Simulation summary

formula & space group & case & functional & remark & surface energy σ [J/m²] \\
\hline
GaAlS2Se & Cm & (010) surface, 5.6 Å film & hybrid DFT (HSE06) & doubtful: the cells may differ in a second way, such as a distortion that only some of them made, so their differences needn't come from the stated change & 0.47 \\
(010) Rh₂Pd₁₃ surface & No. 2 & 11.6 Å thick film & hybrid DFT (HSE06) & doubtful: it includes the strain energy of another functional's geometry & 1.68 \\
(11-20) Sn₂Ge₃Se₂Te₃ surface & No. 160 & 8.3 Å thick film & MACE-MPA-0 (machine-learned potential) & - & 0.19 \\
(110) Ca₂AgIn surface & No. 225 & 10.5 Å thick film & MACE-MPA-0 (machine-learned potential) & - & 0.53 \\
BaCaCdPAs & Cmc21 & (100) surface, 8.7 Å film & vdW-DF & doubtful: it includes the strain energy of another functional's geometry & 0.89 \\
(110) BaPt₂Sb₂ surface & No. 12 & 9.5 Å thick film & r2SCAN+rVV10+SOC & doubtful: it includes the strain energy of another functional's geometry & 0.83 \\
(110) W₂Cr surface & No. 139 & 10.8 Å thick film & SevenNet-0 (machine-learned potential) & - & 3.20 \\
(100) SrO₃ surface & No. 41 & 11.7 Å thick film & DFT (LDA) & doubtful: it includes the strain energy of another functional's geometry & 0.60 \\
(100) CaIrB surface & No. 12 & 7.0 Å thick film & DFT (r2SCAN) & - & 1.96 \\
(110) Zr₃Te surface & No. 123 & 10.5 Å thick film & hybrid DFT (HSE06) & doubtful: it includes the strain energy of another functional's geometry & 1.40 \\
(110) W₂Mo surface & No. 139 & 11.1 Å thick film & EAM (force field) & - & 2.43 \\
Mg3Pd3Ga2 & Cmcm & (010) surface, 9.9 Å film & DFT (r2SCAN) & - & 1.03 \\